First-principles data

1. nitrogen incorporated interstitially at the coincidence phase boundary between (110)-oriented RuAl and (0001)-oriented titanium, one solute per 1.26 nm² of interface, lattice-matched at 10:18 surface cells with a 5.3° twist, mismatch strain of -2.2% and -4.2% taken up by Ti: RPBE (remark: the same calculation in r2SCAN missed its lab check; an idealized interface, with no sites tried inside the Ti; the conductor would break within itself first) Rice-Wang change in work of separation per solute atom, solute on the Ti fracture surface (negative if embrittling) -1.19 eV
2. Ag at the Σ9 (111)/(-1-15)[1-10] asymmetric tilt grain boundary in fcc Cu, one solute atom per 1.00 nm²: PBEsol (remark: only its sign in r2SCAN was checked against measurements) Rice-Wang strengthening energy per solute atom (positive = strengthening, negative = embrittling), solute in its most stable site on either fracture surface -0.28 eV